When a surface Hf atom (bonded to 6 O, and to As of the adsorbate; 3.3 Å below the adsorbate-free surface's top heavy atom) beside intact adsorbed AsH3 on amorphous HfO2 with 6.7 OH per nm² (coverage 0.84 per nm²) is calculated with HSE06 ΔSCF on r2SCAN+rVV10 geometries (remark: its lab check passed, but had no case like this; one small patch, and a learned potential made the glass; its calibration, in a metal, may not carry over; less sure for a transition metal in a compound), the Hf 4f7/2 BE (vs. E_vac of the adsorbate-free surface, one-point calibration to experiment) is 20.75 eV.